Simulation summary

Cr2V (001) (I4/mmm, No. 139), 4.3 Å thick layer; PET-OMat-S (machine-learned potential); surface energy 3.3 J/m²
Mg6Sb2N (Fm-3m, No. 225); HSE06; average volume per atom 19 Å^3/atom